{"compound": "PbCa2H6", "space_group": "P-3m1, no. 164", "method": "DFT-PBEsol", "remark": "doubtful", "electronic density of states near the Fermi level (within about 0.2 eV) [states/eV per atom]": 0.068}
{"compound": "Si6C5Ge", "space_group": "Cm", "system": "-1.6% uniaxial strain along [001]", "method": "DFT-PBEsol", "calculated electronic band gap [eV]": 0.00}
{"compound": "GeSnO4", "space_group": "Cmmm, no. 65", "method": "DFT-PBE", "lowest zone-center optical phonon frequency (negative if imaginary) [1/cm]": 120.0}
{"compound": "BiAsS4", "space_group": "I41/a", "method": "DFT-PBE", "V/N [Å³ per atom]": 24.2}
{"compound": "Zr2CaSrO6", "space_group": "Imm2, no. 44", "method": "DFT (LDA)", "maximum distance from O to its first-shell neighbors [angstrom]": 2.332}
{"compound": "L10 HgPt", "method": "DFT-PBE", "remark": "doubtful", "mean carrier speed at the Fermi energy [10⁵ m/s]": 9.921}
{"compound": "PdLi2O2", "space_group": "Immm, no. 71", "system": "biaxial ε∥ = +1%, (100) plane", "method": "PET-OMat-S (machine-learned potential)", "E_strain [meV atom⁻¹]": 1.009, "⟨σ∥⟩ (tension positive) [GPa]": 1.518}
{"compound": "rock salt tantalum(IV) carbide", "space_group": "Fm-3m, no. 225", "system": "biaxial ε∥ = +2.25%, (110) plane", "method": "DFT (LDA)", "electronic density of states near the Fermi level (within about 0.2 eV) [states/eV per atom]": 0.323, "mean carrier speed at the Fermi energy [10⁵ m/s]": 9.176}
{"compound": "Mg4As2Te", "space_group": "P4/mmm, no. 123", "method": "MACE-MPA-0 (machine-learned potential)", "elastic constant C44 [GPa]": 15.27}
{"compound": "Pt3S2Se4", "space_group": "C2/m, no. 12", "system": "under uniaxial strain of -2.4% in the [010] direction, other dimensions fixed", "method": "rev-vdW-DF2", "electronic density of states near the Fermi level (within about 0.2 eV) [states/eV per atom]": 0.169, "E_strain [meV atom⁻¹]": 6.857, "uniaxial stress (+ tensile, − compressive) [GPa]": -4.490}
{"compound": "YSc2In2N5", "space_group": "R3m", "method": "PET-OMAD-S (machine-learned potential)", "remark": "without LO-TO splitting", "top zone-centre optical mode [1/cm]": 617}
{"compound": "Zr2PbBaO6", "space_group": "Pmm2, no. 25", "system": "+6.75% [001]/[100] shear strain", "method": "HSE06@PBE", "calculated smallest valence-to-conduction band gap at the same k-point [eV]": 5.030}
{"compound": "rutile plumbic oxide", "system": "[001] axis strained uniaxially by -3%", "method": "DFT (r2SCAN)", "E_strain [meV atom⁻¹]": 7.360, "uniaxial stress (+ tensile, − compressive) [GPa]": -5.665}
{"compound": "Ga4Se3S", "space_group": "P3m1, no. 156", "method": "GW (G₀W₀@PBE)", "calculated electronic band gap [eV]": 1.88}
{"compound": "Al3Ni2Pt", "space_group": "Fmm2, no. 42", "system": "under uniaxial strain of +2.4% in the [100] direction, other dimensions fixed", "method": "DFT (r2SCAN)", "electronic density of states near the Fermi level (within about 0.2 eV) [states/eV per atom]": 0.375, "E_strain [meV atom⁻¹]": 6.002, "uniaxial stress (+ tensile, − compressive) [GPa]": 5.895}
{"compound": "SnGeSeTe", "space_group": "R3m, no. 160", "method": "DFT (r2SCAN)", "CBM effective mass [m_e]": 0.23}